DFT results

Ta (No. 229), Nb_Ta at the 71° mixed 1/2⟨111⟩ dislocation, b = 1/2⟨111⟩, ξ ∥ ⟨111⟩, (110) glide plane, defect repeated periodically every 8.5 Å along the line | GGA-PBEsol | nearest-neighbor distance of Nb in the bulk: 2.83 angstrom | net charge on the niobium atom from Löwdin population analysis, in the bulk: 0.05 e